crystal  case  functional  remark  result
amorphous SiO2 with 4.1 OH per nm²  inhibitor layer of aniline (bound by aniline + OH* → C6H6N* + H2O), 1.45 nm² cell  ωB97M-V//r2SCAN+rVV10  r2SCAN+rVV10 missed its lab check on layers' densities and losses; one patch of a glass that a learned potential made; the full layer is unfavourable at 200 °C and 100 Pa; the slab has a lower form; this layer may not form  mean reaction energy of the molecules added between 2.8 and 3.4 per nm² 0.16 eV; mean reaction energy of the molecules added between 3.4 and 4.1 per nm² 0.53 eV
bare Cu(111)  inhibitor layer of 1-hexene (bound by BuCHCH2 → C6H11* + ½ H2), 1.48 nm² cell  rev-vdW-DF2//r2SCAN+rVV10  r2SCAN+rVV10 missed its lab check on layers' densities and losses; the full layer is unfavourable at 200 °C and 100 Pa  mean reaction energy of the molecules added between 2 and 2.7 per nm² 0.20 eV; mean reaction energy of the molecules added between 2.7 and 3.4 per nm² 0.67 eV
bare iridium(111)  inhibitor layer of aniline (bound by aniline → aniline*), supercell area of 1.59 nm²  rev-vdW-DF2//r2SCAN+rVV10  r2SCAN+rVV10 missed its lab check on layers' densities and losses; one more molecule would fit  mean reaction energy of the molecules added between 0.6 and 1.3 per nm² -1.97 eV; mean reaction energy of the molecules added between 1.3 and 1.9 per nm² -1.21 eV
anatase-type TiO2 with a clean exposed (101) plane  ordered monolayer of the thiol C11H22S (R-SH → RS* + H*, R = undec-10-enyl, H* on a surface anion)  optB88-vdW on rev-vdW-DF2 geometries  not checked against measurements; a small difference, which magnifies errors; at one density or more, protons moved, so the layer isn't quite the equation's product  grafting energy per additional molecule between grafting densities of 2.58 and 3.45 nm⁻² (negative = favourable) -1.8 eV; grafting energy per additional molecule between grafting densities of 3.45 and 5.17 nm⁻² (negative = favourable) -1.9 eV
bare molybdenum(110)  inhibitor layer of 1,2,4-triazole (bound by triazole → C2H3N3*), supercell area of 1.54 nm²  optB88-vdW//r2SCAN+rVV10  r2SCAN+rVV10 missed its lab check on layers' densities and losses  mean reaction energy of the molecules added between 0 and 0.7 per nm² -4.46 eV; mean reaction energy of the molecules added between 0.7 and 1.3 per nm² -4.52 eV; mean reaction energy of the molecules added between 1.3 and 2 per nm² -4.91 eV; mean reaction energy of the molecules added between 2 and 2.6 per nm² -4.33 eV; mean reaction energy of the molecules added between 2.6 and 3.3 per nm² -2.24 eV
bare W(110)  inhibitor layer of hexamethyldisilazane (bound by SiMe3(NHSiMe3) → Si2C6H18N* + ½ H2), 1.48 nm² cell  rev-vdW-DF2//r2SCAN+rVV10  r2SCAN+rVV10 missed its lab check on layers' densities and losses; a molecule has in effect broken  mean reaction energy of the molecules added between 1.3 and 2 per nm² -1.15 eV
bare Ru(0001)  inhibitor layer of hexafluoroacetylacetone (enol) (bound by Hhfac → C5HO2F6* + ½ H2), 1.57 nm² cell  RPBE//r2SCAN+rVV10  r2SCAN+rVV10 missed its lab check on layers' densities and losses  mean reaction energy of the molecules added between 0 and 0.6 per nm² 0.12 eV; mean reaction energy of the molecules added between 0.6 and 1.3 per nm² 0.26 eV; mean reaction energy of the molecules added between 1.3 and 1.9 per nm² 0.87 eV; mean reaction energy of the molecules added between 1.9 and 2.5 per nm² 1.48 eV; mean reaction energy of the molecules added between 2.5 and 3.2 per nm² 2.77 eV
amorphous Al2O3 with 7.2 OH/nm²  inhibitor layer of dichlorodimethylsilane (bound by SiMe2Cl2 + H* → SiC2H6Cl* + HCl), supercell area of 1.11 nm²  ωB97M-V//r2SCAN+rVV10  r2SCAN+rVV10 missed its lab check on layers' densities and losses; one patch of a glass that a learned potential made; the slab has a lower form  mean reaction energy of the molecules added between 0 and 0.9 per nm² -0.78 eV; mean reaction energy of the molecules added between 0.9 and 1.8 per nm² -0.86 eV; mean reaction energy of the molecules added between 1.8 and 2.7 per nm² -0.48 eV; mean reaction energy of the molecules added between 2.7 and 3.6 per nm² -0.08 eV; mean reaction energy of the molecules added between 3.6 and 4.5 per nm² 2.03 eV
bare monoclinic ZrO2(-111)  ordered monolayer of the phosphonic acid C11H25O3P (R-PO(OH)2 → RPO3H* + H*, R = undecyl, H* on a surface anion)  r2SCAN+rVV10 on rev-vdW-DF2 geometries  not checked against measurements; a small difference, which magnifies errors; at one density or more, a proton has passed between the heads, so the equation gives their average form; at one density or more, protons moved, so the layer isn't quite the equation's product  grafting energy per additional molecule between grafting densities of 2.25 and 4.51 nm⁻² (negative = favourable) -2.7 eV
aminated (001) surface of monoclinic HfO2 with bridging NH2 and OH densities of 3.8 and 3.8 nm⁻², respectively  inhibitor layer of butanethiol (bound by BuSH + NH2* → C4H9S* + NH3), supercell area of 1.06 nm²  ωB97M-V//r2SCAN+rVV10  r2SCAN+rVV10 missed its lab check on layers' densities and losses; the slab has a lower form  mean reaction energy of the molecules added between 0 and 0.9 per nm² -0.27 eV; mean reaction energy of the molecules added between 0.9 and 1.9 per nm² -0.38 eV; mean reaction energy of the molecules added between 1.9 and 2.8 per nm² -0.49 eV; mean reaction energy of the molecules added between 2.8 and 3.8 per nm² -0.57 eV
(110) face of bare tantalum  ordered monolayer of the phosphonic acid C8H19O3P (R-PO(OH)2 → RPO3H* + ½ H2, R = octyl)  optB88-vdW on rev-vdW-DF2 geometries  not checked against measurements; a small difference, which magnifies errors  grafting energy per additional molecule between grafting densities of 3.72 and 4.35 nm⁻² (negative = favourable) -4.9 eV; grafting energy per additional molecule between grafting densities of 4.35 and 5.21 nm⁻² (negative = favourable) -2.8 eV
amorphous Ta2O5 with 4.7 OH/nm²  inhibitor layer of pyridine (bound by pyridine → pyridine*), supercell area of 1.27 nm²  HSE06-D3(BJ)//r2SCAN+rVV10  r2SCAN+rVV10 missed its lab check on layers' densities and losses; one more molecule would fit; one patch of a glass that a learned potential made; the slab has a lower form  mean reaction energy of the molecules added between 0.8 and 1.6 per nm² -1.31 eV; mean reaction energy of the molecules added between 1.6 and 2.4 per nm² -0.89 eV
bare Pt(111)  inhibitor layer of (dimethylamino)trimethylsilane (bound by SiMe3(NMe2) → SiC5H14N* + ½ H2), 1.67 nm² cell  RPBE//r2SCAN+rVV10  r2SCAN+rVV10 missed its lab check on layers' densities and losses  mean reaction energy of the molecules added between 0 and 0.6 per nm² 0.71 eV; mean reaction energy of the molecules added between 0.6 and 1.2 per nm² 0.98 eV; mean reaction energy of the molecules added between 1.2 and 1.8 per nm² 1.21 eV; mean reaction energy of the molecules added between 1.8 and 2.4 per nm² 2.21 eV
a-Si3N4 surface bearing 4.3 NH2 groups and 4.3 NH groups per nm²  inhibitor layer of butylamine (bound by BuNH2 → C4H11N*), supercell area of 1.16 nm²  optB88-vdW//r2SCAN+rVV10  r2SCAN+rVV10 missed its lab check on layers' densities and losses; another form might fill its gaps; one patch of a glass that a learned potential made; sensitive to the site; the slab has a lower form  mean reaction energy of the molecules added between 0.9 and 1.7 per nm² -0.77 eV; mean reaction energy of the molecules added between 1.7 and 2.6 per nm² 0.27 eV
bare (001)-oriented monoclinic WO3 surface  ordered monolayer of the carboxylic acid C11H5F17O2 (R-COOH → RCOO* + H*, R = 1H,1H,2H,2H-perfluorodecyl, H* on a surface anion)  r2SCAN+rVV10 on rev-vdW-DF2 geometries  not checked against measurements; a small difference, which magnifies errors; at one density or more, protons moved, so the layer isn't quite the equation's product  grafting energy per additional molecule between grafting densities of 1.84 and 3.69 nm⁻² (negative = favourable) -2.3 eV
H:Si(100)-(2×1) with one Si–H bond per dimer atom  ordered monolayer of the alkene C12H7F17 (Si-H* + R-CH=CH2 → Si-CH2CH2R*, R = 1H,1H,2H,2H-perfluorodecyl)  rev-vdW-DF2  not checked against measurements; a small difference, which magnifies errors  grafting energy per additional molecule between grafting densities of 2.26 and 3.38 nm⁻² (negative = favourable) -2.2 eV
bare TiN(100)  ordered monolayer of the phosphonic acid C4H11O3P (R-PO(OH)2 → RPO3* + H2, R = butyl)  BEEF-vdW on rev-vdW-DF2 geometries  not checked against measurements; a small difference, which magnifies errors  grafting energy per additional molecule between grafting densities of 3.20 and 3.74 nm⁻² (negative = favourable) 0.4 eV; grafting energy per additional molecule between grafting densities of 3.74 and 4.48 nm⁻² (negative = favourable) -1.9 eV
bare Cu2O(111) surface  ordered monolayer of the phosphonic acid C10H6F17O3P (R-PO(OH)2 → RPO3H* + H*, R = 1H,1H,2H,2H-perfluorodecyl, H* on a surface anion)  rev-vdW-DF2  not checked against measurements; a non-stoichiometric surface may be more stable; a small difference, which magnifies errors; at one density or more, includes a rearrangement of the surface; at one density or more, a proton has passed between the heads, so the equation gives their average form  grafting energy per additional molecule between grafting densities of 2.15 and 3.23 nm⁻² (negative = favourable) -3.0 eV